formula & symmetry & theory & hole mass (in the ab plane) [m_e] & hole mass (along c) [m_e] \\
\hline
BaCuAs & I41md & r²SCAN+rVV10 & 2.4 & 0.16 \\